Calculated properties

GGA-PBEsol gives monoclinic Ag$_2$MgZrSeS$_3$ (Pm, #6) an electron effective mass of 0.50 electron masses.
SCAN gives trigonal In$_2$AlPAs$_2$ (P3m1, #156) (at 3 GPa) an electron effective mass of 0.08 electron masses.
rVV10 predicts that orthorhombic carbon diselenide (CSe$_2$) (Pnma, #62) has an electron effective mass of 1.12 electron masses.
r²SCAN gives Pb3STeSe (C2/m) (-1.2% biaxial strain in the (100) plane) an electron effective mass of 0.16 electron masses.
HSE gives an isolated sheet of ordered HfS$_{1.5}$Se$_{0.5}$ an electron effective mass of 0.39 electron masses.
MS2 gives tetragonal AuInGeSe$_4$ (I$\bar{4}$, #82) an electron effective mass of 0.11 electron masses.
DFT-LDA gives triclinic C$_{10}$H$_{11}$NTe (P$\bar{1}$, #2) an electron effective mass of 2.38 electron masses.
GGA-PBEsol predicts that orthorhombic ordered K$_{1.75}$Na$_{0.25}$O (Imm2, #44) has an electron effective mass of 0.36 electron masses.
SCAN gives HfSn3S7Se (R3m) (-2.4% biaxial strain in the (0001) plane) an electron effective mass of 0.40 electron masses.
GGA-PBEsol predicts that wurtzite cadmium sulfide ((10$\bar{1}$0) plane strained biaxially by +2%) has an electron effective mass of 0.11 electron masses. As measured, unstrained CdS (wurtzite, P63mc) has an electron mass of 0.205 m_e (single crystal, exciton magneto-absorption).
r²SCAN gives rhombohedral ZnTiBr$_6$ (R$\bar{3}$, #148) an electron effective mass of 1.35 electron masses.
TASK predicts that AuS2Cl (C2221) (-1% uniaxial strain along [100]) has an electron effective mass of 0.72 electron masses.
r²SCAN gives tetragonal Na$_2$LiSbTe$_4$ (I$\bar{4}$, #82) (remark: doubtful: it relaxed to a cell whose proportions differ from the given one's by over 8%) an electron effective mass of 0.84 electron masses.
GGA-PBEsol gives tetragonal Sr$_3$TiPbO$_7$ (I4mm, #107) an electron effective mass of 0.51 electron masses.
N12-SX predicts that monoclinic Na$_2$YBiTe$_4$ (P2/m, #10) (remark: doubtful) has an electron effective mass of 0.20 electron masses.
HSE gives orthorhombic Rb$_2$PbSe$_2$ (Ibam, #72) (same cell size and shape as Rb$_2$PbTe$_2$) an electron effective mass of 1.24 electron masses.
HSE06+D3 predicts that monoclinic C$_5$FeO$_5$ (C2/c, #15) (at 6 GPa) has an electron effective mass of 2.96 electron masses.
r²SCAN predicts that monoclinic potassium tetratitanate (K$_2$Ti$_4$O$_9$) (C2/m, #12) (+2.4% [010] uniaxial strain, lateral dimensions fixed) (remark: doubtful) has an electron effective mass of 2.85 electron masses.
GGA-PBEsol predicts that tetragonal Mg$_2$AuInS$_4$ (I$\bar{4}$2m, #121) ((001) plane strained biaxially by +1%) has an electron effective mass of 0.16 electron masses.
r²SCAN gives Ba2ZrPbO6 (C2/m) an electron effective mass of 0.37 electron masses.
GFN1-xTB (tight binding) predicts that rhombohedral B$_5$PAs$_3$Sb (R3m, #160) ((0001) plane strained biaxially by +0.5%) has an electron effective mass of 0.38 electron masses.
MGGAC gives orthorhombic CsAgO$_2$ (Pmmm, #47) an electron effective mass of 1.01 electron masses.
r²SCAN gives wurtzite magnesium telluride an electron effective mass of 0.19 electron masses.
rVV10 predicts that triclinic C$_6$H$_{14}$N$_2$Te$_{10}$ (P$\bar{1}$, #2) (-0.8% strain applied along the [100] axis) has an electron effective mass of 0.46 electron masses.
WC predicts that orthorhombic MgZn$_5$S$_6$ (C222, #21) has an electron effective mass of 0.18 electron masses.
SG4 predicts that In4Ga2P3As3 (P-4m2) has an electron effective mass of 0.03 electron masses.
SCAN+rVV10 predicts that cubic LiTaIrAl (F$\bar{4}$3m, #216) has an electron effective mass of 0.31 electron masses.
r²SCAN predicts that Pb2Cd4Se3Te3 (Cm) (at 1.5 GPa) has an electron effective mass of 0.41 electron masses.
GGA-PBEsol gives rhombohedral Zn$_2$Sc$_3$AlO$_8$ (R$\bar{3}$m, #166) (same cell size and shape as Zn$_2$Ga$_3$AlO$_8$) an electron effective mass of 0.49 electron masses.
r²SCAN gives NaSrHfNbO6 (F-43m) an electron effective mass of 0.52 electron masses.
r²SCAN gives HfZr3S6Se2 (P3m1) an electron effective mass of 0.75 electron masses.
GGA-PBEsol predicts that tetragonal ZrSnSi$_2$O$_8$ (I$\bar{4}$, #82) ((001) plane strained biaxially by -3%) has an electron effective mass of 0.47 electron masses.